elementary step Rh(acac)(CO)2* → Rh(CH3C(O)CHC(CH2)O)(CO)2* + H* on CO-precovered Rh(211) (7.3 CO/nm²), 1.78 nm² cell, acac: acetylacetonate by r2SCAN+rVV10//rev-vdW-DF2 (remark: the same calculation in rev-vdW-DF2 missed its lab check on clean surfaces' barriers; the barrier may be too high, as the path starts above the reactants' lowest state; the slab's lower magnetic state isn't used) -> activation energy from the adsorbed reactant 0.46 eV, TS energy vs. gas-phase reactant -2.64 eV
the reaction Si2H6* → SiH3SiH2* + H* on Si-terminated tetragonal MoSi2(112) precovered with 3.6 (Cp) per nm², 1.65 nm² cell by optB88-vdW//rev-vdW-DF2 (remark: the same calculation in rev-vdW-DF2 missed its lab check on clean surfaces' barriers; the layer rearranges into a higher form than its reference, and a lower one may exist; the search may have missed a lower arrangement of the layer) -> activation energy from the adsorbed reactant 1.18 eV, reverse reaction barrier with respect to separately adsorbed products 1.03 eV, TS energy vs. gas-phase reactant 0.74 eV